We ran DFT-PBE on ReWS2Se2 (space group P-6m2) (remark: doubtful: it includes the strain energy of another functional's geometry) and found that its energy of mixing from WSSe and ReSSe in the P-6m2 structure is -26.97 meV/atom.